Calculated properties

otherwise H-covered 4H-SiC(11-20), reaction SiH3* → SiH3(g) (desorption of a radical) at a surface Si atom, a neighbouring C bears H, 1.07 nm² cell by rev-vdW-DF2//r2SCAN+rVV10 (remark: not checked against measurements) => desorption energy, ΔE_des 3.10 eV